DFT results

With r²SCAN with HSE06 band edges, we obtain for the Ru_i defect in rhombohedral aluminium fluoride (remark: a lower state may be missing; less sure for a partly filled d or f shell; an unsure finite-size correction; the host's gap may be too narrow; the guest may have taken a host atom's site) a (+3/+2) level relative to the valence band maximum of 3.47 eV and a (+3/+2) level's depth below the conduction band minimum of 7.04 eV.

With DFT-HSE06, we obtain for the C_i defect in rhombohedral lithium niobate (space group R3c) (remark: a lower state may be missing; the host's gap is unsure; this method missed its lab check) a (+3/+2) level relative to the valence band maximum of 3.94 eV, a (+3/+2) level's depth below the conduction band minimum of 1.29 eV, a (+2/0) level relative to the valence band maximum of 4.04 eV and a (+2/0) level's depth below the conduction band minimum of 1.19 eV.